Computed values

| formula | symmetry | theory | remark | result |
|---|---|---|---|---|
| ZnHg4Se2Te3 | I-4m2, no. 119 | PBEsol | - | Hill-averaged shear modulus GH 15.06 GPa; Young's modulus E in the Hill approximation 40.80 GPa; stiffness matrix element C11 72.59 GPa; stiffness matrix element C12 27.66 GPa; stiffness matrix element C13 40.82 GPa; stiffness matrix element C33 57.99 GPa |
| Hf2TlN | P63/mmc, no. 194 | PBEsol | - | E_form -1.03 eV per atom |
| Ag2S3 | Fdd2, no. 43 | r2SCAN | doubtful | E_form 0.18 eV per atom |
| CsLiZnS2 | I-4m2, no. 119 | PBEsol | - | total (electronic + ionic) dielectric constant 9.7 |